| Crystal | Symmetry | Case | Method | Remark | Result |
|---|---|---|---|---|---|
| lithium tantalum tungsten oxide (Li2Ta3WO12) | Cmm2, orthorhombic | - | r²SCAN | - | formation enthalpy -2.7 eV atom⁻¹ |
| aluminum-doped 4H-SiC with a doping concentration of 10^20.08 cm⁻³, grown at 2030 °C, an anion share of 1 and a hydrogen pressure of 10^−1 bar | - | - | VASP (PBEsol) | hydrogen from H2 or its compound with the anion, whichever gives it the lower chemical potential | common logarithm of the number of holes per cubic centimeter 19.53; acceptor ionization energy 0.160 eV; log10(compensating charge concentration [cm^-3]) 15.8; μ − μ_sat -0.473 eV |
| neptunium oxide (NpO3) | P4/mmm, tetragonal | - | r²SCAN | - | magnetic moment per atom 0.0 μB per atom |
| strontium copper silicide (SrCu2Si2) | I4/mmm, tetragonal | (1 0 3) facet | r²SCAN | - | specific surface energy 1.0 J m⁻² |